With ωB97M-V/SMD//B3LYP-D4, we obtain for the Ge(OH)3-GeH3/H2O etch reaction (germanium cluster model, Ge-Ge bond breaking, NH3-assisted, aqueous) (3 added explicit waters, c(etchant) = 1 mol/L, along the associative path) (remark: this method missed its lab check; ωB97M-V's barriers for Ge and SiGe are far above those from measured etch rates) a gas-phase electronic part of the Gibbs energy barrier at 25 °C of 50.5 kJ/mol, a continuum solvation part of the Gibbs energy barrier at 25 °C of 7.8 kJ/mol, a zero-point part of the Gibbs energy barrier at 25 °C of -3.4 kJ/mol, a thermal enthalpy part of the Gibbs energy barrier at 25 °C of -2.8 kJ/mol and an entropic (-TΔS) part of the Gibbs energy barrier at 25 °C of 60.0 kJ/mol. Calculations on aqueous-phase scission of the aluminum–oxygen bond in Al(OH)2(H2O)-OAl(OH)2(H2O) (a molecular model for Al2O3) by HCl (explicit solvation by 3 extra waters, 1 molar etchant in preassociated form, bond from metal to entering group formed first) with ωB97M-V/SMD//B3LYP-D4 (remark: this method missed its lab check; the vibrations don't confirm a saddle; the metal has fewer neighbors than in many solids, so may react far more easily than its film; the metal may hold too few waters; ωB97M-V's barriers on metals are below measured ones; forms with a further bridge, which can be much lower, were left out) yield a gas-phase electronic part of the Gibbs energy barrier at 25 °C of 67.2 kJ/mol, a continuum solvation part of the Gibbs energy barrier at 25 °C of -11.5 kJ/mol, a thermal enthalpy part of the Gibbs energy barrier at 25 °C of 0.0 kJ/mol and an entropic (-TΔS) part of the Gibbs energy barrier at 25 °C of -0.2 kJ/mol. Calculations on the aqueous cleavage of the Mo-O bond of MoO2(OH)-OMoO2OH (a cluster model of MoO3) by F⁻ (4 further explicit waters, etchant at 1 mol/L, a path on which the metal first binds the new group) with ωB97M-V/SMD//B3LYP-D4 (remark: this method missed its lab check; the metal has fewer neighbors than in many solids, so may react far more easily than its film; the metal may hold too few waters; ωB97M-V's barriers on metals are below measured ones; forms with a further bridge, which can be much lower, were left out) yield a gas-phase electronic part of the Gibbs energy barrier at 25 °C of 67.9 kJ/mol, a continuum solvation part of the Gibbs energy barrier at 25 °C of -11.4 kJ/mol, a zero-point part of the Gibbs energy barrier at 25 °C of -14.4 kJ/mol, a thermal enthalpy part of the Gibbs energy barrier at 25 °C of -2.0 kJ/mol and an entropic (-TΔS) part of the Gibbs energy barrier at 25 °C of 1.3 kJ/mol. Calculations on the aqueous-phase scission of the Si–Si bond in SiH3-SiH3 (a molecular model of silicon) by HF (no extra explicit H2O, [etchant] = 1 M, direct route, no adduct) with ωB97M-V/SMD//B3LYP-D4 (remark: this method missed its lab check) yield a gas-phase electronic part of the Gibbs energy barrier at 25 °C of 174.6 kJ/mol, a continuum solvation part of the Gibbs energy barrier at 25 °C of -14.1 kJ/mol, a zero-point part of the Gibbs energy barrier at 25 °C of -1.4 kJ/mol, a thermal enthalpy part of the Gibbs energy barrier at 25 °C of -2.3 kJ/mol and an entropic (-TΔS) part of the Gibbs energy barrier at 25 °C of 30.0 kJ/mol. With ωB97M-V/SMD//B3LYP-D4, we obtain for the aqueous cleavage of the Si-Si bond of SiF-Si at a corner of a ten-atom cage cut from silicon and capped with H, as on a (111) face (a cluster model of silicon) by water (helped by NH3) (3 added explicit waters, c(etchant) = 1 mol/L, along the associative path) (remark: this method missed its lab check) a gas-phase electronic part of the Gibbs energy barrier at 25 °C of 6.6 kJ/mol, a continuum solvation part of the Gibbs energy barrier at 25 °C of -6.6 kJ/mol, a zero-point part of the Gibbs energy barrier at 25 °C of -5.6 kJ/mol, a thermal enthalpy part of the Gibbs energy barrier at 25 °C of 1.0 kJ/mol and an entropic (-TΔS) part of the Gibbs energy barrier at 25 °C of 54.5 kJ/mol. Calculations on Si-H bond breaking of Si(CH3)3-H, modeling H-rich SiC or SiCO, by OH⁻ in aqueous medium (3 added explicit waters, c(etchant) = 1 mol/L, along the associative path) with ωB97M-V/SMD//B3LYP-D4 (remark: this method missed its lab check) yield a gas-phase electronic part of the Gibbs energy barrier at 25 °C of -2.8 kJ/mol, a continuum solvation part of the Gibbs energy barrier at 25 °C of 31.3 kJ/mol, a zero-point part of the Gibbs energy barrier at 25 °C of 5.4 kJ/mol, a thermal enthalpy part of the Gibbs energy barrier at 25 °C of 2.1 kJ/mol and an entropic (-TΔS) part of the Gibbs energy barrier at 25 °C of 44.4 kJ/mol. With ωB97M-V/SMD//B3LYP-D4, we obtain for the aqueous-phase reaction of H2O2 with the scandium silicate model cluster Sc(OH)2(H2O)–OSi(OH)3 that breaks the Sc–O bond but preserves the O–O bond (1 M etchant, 3 more waters treated explicitly, bond from the metal to the incoming group forms first) (remark: this method missed its lab check; the metal has fewer neighbors than in many solids, so may react far more easily than its film; the metal may hold too few waters; ωB97M-V's barriers on metals are below measured ones; forms with a further bridge, which can be much lower, were left out) a gas-phase electronic part of the Gibbs energy barrier at 25 °C of -12.6 kJ/mol, a continuum solvation part of the Gibbs energy barrier at 25 °C of 60.3 kJ/mol, a zero-point part of the Gibbs energy barrier at 25 °C of -2.6 kJ/mol, a thermal enthalpy part of the Gibbs energy barrier at 25 °C of -4.0 kJ/mol and an entropic (-TΔS) part of the Gibbs energy barrier at 25 °C of 8.3 kJ/mol. Calculations on the aqueous cleavage of the Si-O bond of Si(OH)2F-OH by F⁻ with NH4⁺ (3 more waters included explicitly, 1 mol dm⁻³ etchant with its components already associated, proceeds associatively) with ωB97M-V/SMD//B3LYP-D4 (remark: this method missed its lab check) yield a gas-phase electronic part of the Gibbs energy barrier at 25 °C of 34.8 kJ/mol, a continuum solvation part of the Gibbs energy barrier at 25 °C of 29.1 kJ/mol, a zero-point part of the Gibbs energy barrier at 25 °C of -12.1 kJ/mol, a thermal enthalpy part of the Gibbs energy barrier at 25 °C of 1.1 kJ/mol and an entropic (-TΔS) part of the Gibbs energy barrier at 25 °C of -2.8 kJ/mol. With ωB97M-V/SMD//B3LYP-D4, we obtain for the aqueous oxidation of the Si-Si bond of Si(SiH3)2F-SiH3 (a silicon cluster model) by peracetic acid with HF (1 mol dm⁻³ preassociated etchant, 3 further water molecules treated explicitly, oxidation in more than one elementary step) (remark: this method missed its lab check) a gas-phase electronic part of the Gibbs energy barrier at 25 °C of 60.0 kJ/mol, a continuum solvation part of the Gibbs energy barrier at 25 °C of -30.7 kJ/mol, a zero-point part of the Gibbs energy barrier at 25 °C of -1.1 kJ/mol, a thermal enthalpy part of the Gibbs energy barrier at 25 °C of 0.2 kJ/mol and an entropic (-TΔS) part of the Gibbs energy barrier at 25 °C of 55.3 kJ/mol. With ωB97M-V/SMD//B3LYP-D4, we obtain for the silicon nitride wet-etch step in which aqueous F⁻ with NH4⁺ breaks the Si-N bond of the model cluster Si(NH2)F2-NHSiH3 (3 more waters included explicitly, 1 mol dm⁻³ etchant with its components already associated, proceeds associatively) (remark: this method missed its lab check; probably overstates the barrier, as another protonated group would leave first; ωB97M-V's Si-N barriers are far below those from measured etch rates) a gas-phase electronic part of the Gibbs energy barrier at 25 °C of 36.8 kJ/mol, a continuum solvation part of the Gibbs energy barrier at 25 °C of -3.8 kJ/mol, a zero-point part of the Gibbs energy barrier at 25 °C of -5.3 kJ/mol, a thermal enthalpy part of the Gibbs energy barrier at 25 °C of -0.1 kJ/mol and an entropic (-TΔS) part of the Gibbs energy barrier at 25 °C of 0.7 kJ/mol. Calculations on F⁻-induced Si–N bond scission in Si(OH)3-NH2 (a cluster representing silicon nitride) in water (6 added explicit waters, c(etchant) = 1 mol/L, along the associative path) with ωB97M-V/SMD//B3LYP-D4 (remark: this method missed its lab check; ωB97M-V's Si-N barriers are far below those from measured etch rates) yield a gas-phase electronic part of the Gibbs energy barrier at 25 °C of 0.1 kJ/mol, a continuum solvation part of the Gibbs energy barrier at 25 °C of -28.9 kJ/mol, a zero-point part of the Gibbs energy barrier at 25 °C of 14.8 kJ/mol, a thermal enthalpy part of the Gibbs energy barrier at 25 °C of -0.8 kJ/mol and an entropic (-TΔS) part of the Gibbs energy barrier at 25 °C of 51.8 kJ/mol. With ωB97M-V/SMD//B3LYP-D4, we obtain for the scission of the Si-N bond of Si(NH2)3-NH2 (a Si3N4 model cluster) by OH⁻ in aqueous solution (cluster-continuum, 1 added explicit waters, etchant at 1 M, addition–elimination via an adduct) (remark: this method missed its lab check; with so few waters the barrier may be far off; ωB97M-V's Si-N barriers are far below those from measured etch rates) a gas-phase electronic part of the Gibbs energy barrier at 25 °C of -75.6 kJ/mol, a continuum solvation part of the Gibbs energy barrier at 25 °C of 88.7 kJ/mol, a zero-point part of the Gibbs energy barrier at 25 °C of 7.7 kJ/mol, a thermal enthalpy part of the Gibbs energy barrier at 25 °C of -0.2 kJ/mol and an entropic (-TΔS) part of the Gibbs energy barrier at 25 °C of 41.2 kJ/mol. Calculations on the cleavage of the B–O bond in the borosilicate glass model cluster B(OH)2-OSi(OH)3 by aqueous HF (2 added explicit waters, c(etchant) = 1 mol/L, along the associative path) with ωB97M-V/SMD//B3LYP-D4 (remark: this method missed its lab check) yield a gas-phase electronic part of the Gibbs energy barrier at 25 °C of -43.2 kJ/mol, a continuum solvation part of the Gibbs energy barrier at 25 °C of 35.8 kJ/mol, a zero-point part of the Gibbs energy barrier at 25 °C of 8.5 kJ/mol, a thermal enthalpy part of the Gibbs energy barrier at 25 °C of -5.3 kJ/mol and an entropic (-TΔS) part of the Gibbs energy barrier at 25 °C of 61.9 kJ/mol. With ωB97M-V/SMD//B3LYP-D4, we obtain for aqueous OH⁻ etching of the Si-O bond of Si(CH3)2-O in the ring cluster Si(CH3)2O(SiH2O) (model of a low-k organosilicate dielectric) (3 additional explicit water molecules, 1 M etchant, direct pathway without adduct formation) (remark: this method missed its lab check) a gas-phase electronic part of the Gibbs energy barrier at 25 °C of -50.0 kJ/mol, a continuum solvation part of the Gibbs energy barrier at 25 °C of 27.3 kJ/mol, a zero-point part of the Gibbs energy barrier at 25 °C of 7.7 kJ/mol, a thermal enthalpy part of the Gibbs energy barrier at 25 °C of 0.1 kJ/mol and an entropic (-TΔS) part of the Gibbs energy barrier at 25 °C of 51.8 kJ/mol. With ωB97M-V/SMD//B3LYP-D4, we obtain for acid hydrolysis of the Si-C bond of SiF3-C6H5 by H3O⁺ in water (cluster model of an as-deposited or plasma-treated low-k film) (3 added explicit waters, c(etchant) = 1 mol/L, along the associative path) (remark: this method missed its lab check; probably too high, as the hydronium must stay beside the bond) a gas-phase electronic part of the Gibbs energy barrier at 25 °C of 125.0 kJ/mol, a continuum solvation part of the Gibbs energy barrier at 25 °C of -37.3 kJ/mol, a zero-point part of the Gibbs energy barrier at 25 °C of -0.9 kJ/mol, a thermal enthalpy part of the Gibbs energy barrier at 25 °C of -5.7 kJ/mol and an entropic (-TΔS) part of the Gibbs energy barrier at 25 °C of 66.8 kJ/mol. Calculations on F⁻-induced Si–N bond scission in SiF3-N(SiH3)2 (a cluster representing silicon nitride) in water (4 added explicit waters, c(etchant) = 1 mol/L, along the associative path) with ωB97M-V/SMD//B3LYP-D4 (remark: this method missed its lab check; ωB97M-V's Si-N barriers are far below those from measured etch rates) yield a gas-phase electronic part of the Gibbs energy barrier at 25 °C of 146.0 kJ/mol, a continuum solvation part of the Gibbs energy barrier at 25 °C of -93.4 kJ/mol, a zero-point part of the Gibbs energy barrier at 25 °C of -8.8 kJ/mol, a thermal enthalpy part of the Gibbs energy barrier at 25 °C of -7.6 kJ/mol and an entropic (-TΔS) part of the Gibbs energy barrier at 25 °C of 18.7 kJ/mol. Calculations on the aqueous cleavage of the Sc-N bond of Sc(OH)2(H2O)-NHSc(OH)2(H2O) (a cluster model of ScN) by HF (3 further explicit waters, etchant at 1 mol/L, a path on which the metal first binds the new group) with ωB97M-V/SMD//B3LYP-D4 (remark: this method missed its lab check; the metal has fewer neighbors than in many solids, so may react far more easily than its film; the metal may hold too few waters; ωB97M-V's barriers on metals are below measured ones; forms with a further bridge, which can be much lower, were left out) yield a gas-phase electronic part of the Gibbs energy barrier at 25 °C of 10.6 kJ/mol, a continuum solvation part of the Gibbs energy barrier at 25 °C of 29.8 kJ/mol, a zero-point part of the Gibbs energy barrier at 25 °C of 5.6 kJ/mol, a thermal enthalpy part of the Gibbs energy barrier at 25 °C of -10.4 kJ/mol and an entropic (-TΔS) part of the Gibbs energy barrier at 25 °C of 22.3 kJ/mol. With ωB97M-V/SMD//B3LYP-D4, we obtain for the aqueous cleavage of the Al-N bond of Al(OH)2(H2O)-NHAl(OH)2(H2O) (a cluster model of AlN) by NH2OH (by its O) (3 further explicit waters, etchant at 1 mol/L, a path on which the metal first binds the new group) (remark: this method missed its lab check; the metal has fewer neighbors than in many solids, so may react far more easily than its film; the metal may hold too few waters; ωB97M-V's barriers on metals are below measured ones; forms with a further bridge, which can be much lower, were left out) a gas-phase electronic part of the Gibbs energy barrier at 25 °C of 56.9 kJ/mol, a continuum solvation part of the Gibbs energy barrier at 25 °C of -3.4 kJ/mol, a zero-point part of the Gibbs energy barrier at 25 °C of 0.0 kJ/mol, a thermal enthalpy part of the Gibbs energy barrier at 25 °C of -4.0 kJ/mol and an entropic (-TΔS) part of the Gibbs energy barrier at 25 °C of 10.2 kJ/mol. With ωB97M-V/SMD//B3LYP-D4, we obtain for the aqueous cleavage of the Ti-O bond of Ti(OH)3-OTi(OH)3 (a cluster model of TiO2) by H3PO4 (2 further explicit waters, etchant at 1 mol/L, a path on which the metal first binds the new group) (remark: this method missed its lab check; B3LYP-D4 and ωB97M-V disagree, so the saddle may be misplaced; the metal has fewer neighbors than in many solids, so may react far more easily than its film; the metal may hold too few waters; ωB97M-V's barriers on metals are below measured ones; forms with a further bridge, which can be much lower, were left out) a gas-phase electronic part of the Gibbs energy barrier at 25 °C of 36.0 kJ/mol, a continuum solvation part of the Gibbs energy barrier at 25 °C of 38.0 kJ/mol, a zero-point part of the Gibbs energy barrier at 25 °C of -12.8 kJ/mol, a thermal enthalpy part of the Gibbs energy barrier at 25 °C of 2.2 kJ/mol and an entropic (-TΔS) part of the Gibbs energy barrier at 25 °C of -7.8 kJ/mol.